Simulation summary

When the reaction Hf(HCOO)3* + F* → Hf vacancy + HfF(HCOO)3(g) at a top Hf atom (originally bonded to 6 F; already out on the surface, 6.3 Å from its lattice site) on fluorinated monoclinic HfO2(-111), with 18.3 F per nm² (in a rebuilt form of the surface, 1.31 nm² cell) is calculated with rev-vdW-DF2//r2SCAN+rVV10 (remark: not checked against measurements; includes a rearrangement of the surface; the surface has many rebuilt forms, and lower ones may exist; the surface is metastable, as it has a lower form), the desorption energy (E_des) of the etch product is 2.86 eV.

When the reaction Hf(NH2)2* + 2 F* → Hf vacancy + HfF2(NH2)2(g) at a top Hf atom (originally bonded to 6 F) on HfF₄(100) (1.52 nm² surface cell) is calculated with ωB97M-V//r2SCAN+rVV10 (remark: not checked against measurements), the desorption energy (E_des) of the etch product is 4.44 eV.

We ran rev-vdW-DF2//r2SCAN+rVV10 on the reaction LaH* + 2 Cl* → La vacancy + LaHCl2(g) at a top La atom (originally bonded to 8 Cl) on LaCl₃(101̄0) (1.96 nm² surface cell) (remark: not checked against measurements) and found that its desorption energy (E_des) of the etch product is 4.69 eV.

When the reaction Ga(dmae)* + 2 F* → Ga vacancy + GaF2(dmae)(g) (dmae = 2-dimethylaminoethoxide) at a top Ga atom (originally bonded to 5 F) on GaF₃(011̄2), fivefold site (2.01 nm² surface cell) is calculated with HSE06-D3(BJ)//r2SCAN+rVV10 (remark: not checked against measurements), the desorption energy (E_des) of the etch product is 4.59 eV.